Task: estimate the HSE06 ΔSCF on r2SCAN+rVV10 geometries result for a surface Si atom (bonded to Cl and 2 Ge, and to O of the adsorbate; 1.7 Å below the adsorbate-free surface's top heavy atom) beside adsorbed atomic O on Si₀.₅Ge₀.₅(100)-(2×1) slab whose dimer atoms each carry one Cl (coverage = 0.82/nm2) (remark: one random arrangement of the alloy; a bond of the surface opens).
Answer: core-level Si 2p3/2 binding energy (from the vacuum level of the adsorbate-free surface, calibrated to one measured line) 106.99 eV and core-level Si 2p3/2 binding-energy shift (relative to the substrate's own line) 1.56 eV

Q: What does PBEsol ΔSCF on r2SCAN+rVV10 geometries give for a Si atom (bonded to 3 H and Si; 2.7 Å above the adsorbate-free surface's top heavy atom) of intact adsorbed Si2H6 on (001) facet of monoclinic-phase HfO₂, fluorinated to 7.6 bridging F per nm² (coverage = 0.95/nm2) (remark: its lab check passed, but had no case like this; one of several forms of this termination; the surface is metastable, as it has a lower form)?
A: The core-level Si 2p3/2 binding energy (from the vacuum level of the adsorbate-free surface, calibrated to one measured line) is 106.01 eV.

Q: What does HSE06 ΔSCF on r2SCAN+rVV10 geometries give for a surface Si atom (bonded to 3 Si, and to Mn of the adsorbate; 0.1 Å above the adsorbate-free surface's top heavy atom) beside the adsorbed product of the step Si-H* + MnCp2 → Si-Mn(C5H5)* + CpH on Si(100)-(2×1), with one H on each dimer atom (coverage 0.85 per nm²) (remark: its lab check passed, but had no case like this; the product may have lower forms)?
A: The core-level Si 2p3/2 binding energy (from the vacuum level of the adsorbate-free surface, calibrated to one measured line) is 103.64 eV and the core-level Si 2p3/2 binding-energy shift (relative to the substrate's own line) is -0.27 eV.

Task: estimate the PBEsol ΔSCF on r2SCAN+rVV10 geometries result for a surface Si atom (bonded to 3 N, and to Ru of the adsorbate; 0.2 Å below the adsorbate-free surface's top heavy atom) beside intact adsorbed Ru(EtCp)2 on clean β-Si₃N₄(0001) surface (coverage = 0.67/nm2) (remark: its lab check passed, but had no case like this; the surface is metastable, as it has a lower form; partly dissociated, with a bond stretched by over 18%).
Answer: core-level Si 2p3/2 binding energy (from the vacuum level of the adsorbate-free surface, calibrated to one measured line) 106.30 eV and core-level Si 2p3/2 binding-energy shift (relative to the substrate's own line) -0.43 eV